Calculated properties

Sc$_6$Rh$_5$Au [Cmmm] by DFT (r2SCAN) => mean Bader basin volume (Sc) 10.2 Å³, mean Bader basin volume (Rh) 23.5 Å³, mean Bader basin volume (Au) 25.2 Å³
La$_4$MnGa$_{12}$ [Im$\bar{3}$m] by DFT (r2SCAN) => mean Bader basin volume (La) 22.0 Å³, mean Bader basin volume (Mn) 16.7 Å³, mean Bader basin volume (Ga) 21.0 Å³
YMg6Ag4 [P-6m2] by DFT (r2SCAN) => mean Bader basin volume (Y) 20.6 Å³, mean Bader basin volume (Mg) 7.8 Å³, mean Bader basin volume (Ag) 40.5 Å³
CrRe$_2$Se$_4$ [P1] by DFT (r2SCAN) => mean Bader basin volume (Cr) 9.7 Å³, mean Bader basin volume (Re) 14.8 Å³, mean Bader basin volume (Se) 26.6 Å³
lanthanum cobalt manganite [C2/m] by r2SCAN+U => mean Bader basin volume (La) 17.3 Å³, mean Bader basin volume (Co) 8.2 Å³, mean Bader basin volume (Mn) 6.5 Å³, mean Bader basin volume (O) 11.4 Å³
ordered Hf$_{0.75}$Ti$_{0.25}$Rh [P4/mmm] by DFT (r2SCAN) => mean Bader basin volume (Hf) 13.3 Å³, mean Bader basin volume (Ti) 9.7 Å³, mean Bader basin volume (Rh) 20.8 Å³
CaPd4 [I4/m] by DFT (r2SCAN) => mean Bader basin volume (Ca) 11.3 Å³, mean Bader basin volume (Pd) 18.0 Å³
SrSc$_2$MgAu$_4$ [R$\bar{3}$m] by DFT (r2SCAN) => mean Bader basin volume (Sr) 19.9 Å³, mean Bader basin volume (Sc) 11.7 Å³, mean Bader basin volume (Mg) 5.7 Å³, mean Bader basin volume (Au) 31.5 Å³
Sc2Ni6C [Fm-3m] by DFT (r2SCAN) => mean Bader basin volume (Sc) 9.6 Å³, mean Bader basin volume (Ni) 12.9 Å³, mean Bader basin volume (C) 8.3 Å³
LaPtCuGe2 [P4/nmm] by DFT (r2SCAN) => mean Bader basin volume (La) 21.3 Å³, mean Bader basin volume (Pt) 23.2 Å³, mean Bader basin volume (Cu) 15.4 Å³, mean Bader basin volume (Ge) 17.4 Å³
Mg2CoSn2 [C2/c] by DFT (r2SCAN) => mean Bader basin volume (Mg) 7.6 Å³, mean Bader basin volume (Co) 19.9 Å³, mean Bader basin volume (Sn) 36.9 Å³
KPd$_2$O$_3$ [R$\bar{3}$m] by DFT (r2SCAN) => mean Bader basin volume (K) 19.4 Å³, mean Bader basin volume (Pd) 17.0 Å³, mean Bader basin volume (O) 12.8 Å³
Ca$_6$Ni$_2$Cu [Immm] by DFT (r2SCAN) => mean Bader basin volume (Ca) 18.9 Å³, mean Bader basin volume (Ni) 35.6 Å³, mean Bader basin volume (Cu) 49.9 Å³
SrCuS2 [P4/nmm] by DFT (r2SCAN) => mean Bader basin volume (Sr) 19.2 Å³, mean Bader basin volume (Cu) 11.8 Å³, mean Bader basin volume (S) 26.8 Å³
Y$_2$CoIr$_4$P$_3$ [P$\bar{4}$m2] by DFT (r2SCAN) => mean Bader basin volume (Y) 13.9 Å³, mean Bader basin volume (Co) 11.2 Å³, mean Bader basin volume (Ir) 19.4 Å³, mean Bader basin volume (P) 14.3 Å³
Hf$_4$NiGe$_4$ [C2/m] by DFT (r2SCAN) => mean Bader basin volume (Hf) 15.1 Å³, mean Bader basin volume (Ni) 14.4 Å³, mean Bader basin volume (Ge) 19.9 Å³